Simulation summary

r²SCAN gives the point defect Ca_Y in lanthanum yttrium oxide (LaYO3) (space group P3m1) (25% Ca doping) (remark: doubtful) a total magnetization of the cell of 0.002 Bohr magnetons and a largest atomic spin magnetic moment of 0.001 Bohr magnetons.
GGA-PBEsol predicts that the point defect Al_Sn (site 1 of 3) in ordered Sn0.5Si0.5C (space group P3m1) (substituted fraction x = 1/9) (remark: doubtful) has a total magnetization of the cell of 0.248 Bohr magnetons and a largest atomic spin magnetic moment of 0.017 Bohr magnetons.
HSE03 predicts that the point defect Bi_Sn (site 2 of 2) in tin carbide (SnC) (space group P6_3mc) (substituted fraction x = 1/16) (remark: doubtful) has a total magnetization of the cell of 0.000 Bohr magnetons and a largest atomic spin magnetic moment of 0.000 Bohr magnetons.
GGA-PBEsol gives the point defect Ag_Ca (6-fold site) in Ca2AsCl (space group P3m1) (+1.5% biaxial strain in the (0001) plane (indexed on the ordered cell), 1 in 18) (remark: doubtful) a total magnetization of the cell of 0.997 Bohr magnetons.
r²SCAN predicts that the point defect O_F in double perovskite Cs2AgInF6 (space group Fm-3m) (8.33% O doping) has a total magnetization of the cell of 1 Bohr magnetons and a largest atomic spin magnetic moment of 0.415 Bohr magnetons.
GGA-PBE predicts that the neutral point defect v_Si (site 2 of 2) in ordered Si0.75Ge0.25O2 (space group C2) (24-atom host supercell) has a total magnetization of the cell of 3.999 Bohr magnetons and a largest atomic spin magnetic moment of 0.753 Bohr magnetons.
GGA-PBEsol gives the point defect Ga_Si (next to 3 N and 1 O) in BaSi6N8O (space group Cm) (substituted fraction x = 1/12) (remark: doubtful: it relaxed to a cell whose proportions differ from the given one's by over 8%) a total magnetization of the cell of 0.290 Bohr magnetons and a largest atomic spin magnetic moment of 0.026 Bohr magnetons.
GGA-PBEsol gives the neutral point defect v_Mg (site 2 of 2) in ordered Mg2Ge0.5Si0.5O4 (space group P3m1) (28-atom host supercell) a total magnetization of the cell of 2 Bohr magnetons and a largest atomic spin magnetic moment of 0.297 Bohr magnetons.
GGA-PBE predicts that the neutral point defect Mg_i in double perovskite barium magnesium tungstate (space group Fm-3m) (30-atom host supercell) (remark: doubtful) has a total magnetization of the cell of 0.000 Bohr magnetons and a largest atomic spin magnetic moment of 0.000 Bohr magnetons.
PBE+U gives a neutral Ti vacancy in tetragonal BaTiO3 (space group P4mm) (40-atom cell) a total magnetization of the cell of 3.998 Bohr magnetons and a largest atomic spin magnetic moment of 0.528 Bohr magnetons.
rSCAN predicts that In substituting for Si in HfSiO4 (space group F-43m) (1 in 4) has a total magnetization of the cell of 1 Bohr magnetons and a largest atomic spin magnetic moment of 0.095 Bohr magnetons.
rVV10 gives vanadium incorporated on the Zr sublattice in ZrSnS4 (space group P-3m1) (substituted fraction x = 1/4) a total magnetization of the cell of 1 Bohr magnetons and a largest atomic spin magnetic moment of 0.998 Bohr magnetons.
r²SCAN gives Al substituting for Ge in GeS2 (space group Ibam) (under -2.4% of biaxial strain in the (001) plane, 1 in 12) a total magnetization of the cell of 0.998 Bohr magnetons and a largest atomic spin magnetic moment of 0.099 Bohr magnetons.
HSEsol predicts that the neutral point defect v_Ge in hafnium germanate (HfGeO4) (space group Cmmm) (48-atom host supercell) (remark: doubtful) has a total magnetization of the cell of 4 Bohr magnetons.
PW91 predicts that a neutral Mn-on-Ba antisite in BaMnO3 (space group P63mc) (30-atom cell) has a total magnetization of the cell of 22.99 Bohr magnetons and a largest atomic spin magnetic moment of 4.471 Bohr magnetons.
rev-vdW-DF2 predicts that C substituting for P (site 1 of 2) in BP (space group P3m1) (1 in 18) has a total magnetization of the cell of 0.902 Bohr magnetons and a largest atomic spin magnetic moment of 0.034 Bohr magnetons.
PBE+D3(BJ) predicts that the neutral point defect Ti_Te in WTiS2Te2 (space group P-6m2) (24-atom host supercell) (remark: doubtful) has a total magnetization of the cell of 0.317 Bohr magnetons.
GGA-PBEsol gives Ni substituting for Cu in delafossite LaCuO2 (space group R-3m) (1 in 8) a total magnetization of the cell of 1 Bohr magnetons and a largest atomic spin magnetic moment of 0.836 Bohr magnetons.
HSEsol gives Al incorporated on the Bi sublattice in hexagonal BiBa₃N (space group P6₃/mmc, no. 194) (16.7% Al doping) a total magnetization of the cell of 2 Bohr magnetons and a largest atomic spin magnetic moment of 0.156 Bohr magnetons.
GGA-PBE predicts that the neutral point defect v_K in ordered KTa0.5Nb0.5O3 (space group Fm-3m) (40-atom host supercell) (remark: doubtful) has a total magnetization of the cell of 0.006 Bohr magnetons and a largest atomic spin magnetic moment of 0.000 Bohr magnetons.
r2SCAN+rVV10 gives the point defect I_Te (site 3 of 7) in ordered MoSe0.25Te1.75 (space group P3m1) (substituted fraction x = 1/21) (remark: doubtful: the moment doesn't fit the electron count, so bands are partly filled on this k-mesh) a total magnetization of the cell of 0.628 Bohr magnetons and a largest atomic spin magnetic moment of 0.150 Bohr magnetons.
GGA-PBE gives a neutral Ga vacancy (site 2 of 2) in GaAlN2 (space group P3m1) (32-atom cell) (remark: doubtful: the moment doesn't fit the electron count, so bands are partly filled on this k-mesh) a total magnetization of the cell of 1.73 Bohr magnetons and a largest atomic spin magnetic moment of 0.396 Bohr magnetons.
LDA predicts that the point defect Si_Al in cuprous aluminum tetrachloride (CuAlCl4) (space group P-42c) (substituted fraction x = 1/4) has a total magnetization of the cell of 1 Bohr magnetons and a largest atomic spin magnetic moment of 0.483 Bohr magnetons.
PBE+D3(BJ) predicts that a neutral N vacancy (site 2 of 2) in Hf2N2ClBr (space group R3m) (24-atom cell) (remark: doubtful) has a total magnetization of the cell of 0.091 Bohr magnetons and a largest atomic spin magnetic moment of 0.011 Bohr magnetons.
r2SCAN+rVV10 gives the neutral point defect H_i in rutile-type manganese(II) fluoride (24-atom host supercell) (remark: doubtful: the cell's symmetry or starting geometry may have kept it from a lower structure) a total magnetization of the cell of 0.035 Bohr magnetons.
r²SCAN gives the point defect As_S in rock-salt magnesium sulfide (space group Fm-3m) (12.5% As doping) a total magnetization of the cell of 0.912 Bohr magnetons and a largest atomic spin magnetic moment of 0.329 Bohr magnetons.
GGA-PBE predicts that the neutral point defect H_i in Ba2ScTaO6 (space group P4/mmm) (30-atom host supercell) has a total magnetization of the cell of 1 Bohr magnetons and a largest atomic spin magnetic moment of 0.333 Bohr magnetons.
GGA-PBEsol predicts that Pt substituting for Ni (next to 8 Al and 6 Ni) in CoNi3Al4 (space group P4/mmm) (under +1.5% of biaxial strain in the (001) plane, 8.33% Pt) (remark: doubtful) has a total magnetization of the cell of 1.158 Bohr magnetons.
r²SCAN gives P substituting for Se (2-fold site) in Ba3SrH6N2Se12 (space group P-6) (1 in 12) a total magnetization of the cell of 1 Bohr magnetons.
revPBE+D3(BJ) predicts that the point defect Hg_B in ordered Ga0.5Al1.5BN3 (space group P31m) (25% Hg doping) has a total magnetization of the cell of 1 Bohr magnetons and a largest atomic spin magnetic moment of 0.262 Bohr magnetons.
PBEsol+D3(BJ) predicts that the neutral point defect v_Zn in calcite-type zinc carbonate (40-atom host supercell) has a total magnetization of the cell of 1.941 Bohr magnetons and a largest atomic spin magnetic moment of 0.113 Bohr magnetons.
GGA-PBE predicts that the neutral point defect v_Hf (site 1 of 2) in ordered HfGe0.5Si0.5O4 (space group I-4) (24-atom host supercell) (remark: doubtful) has a total magnetization of the cell of 2.067 Bohr magnetons.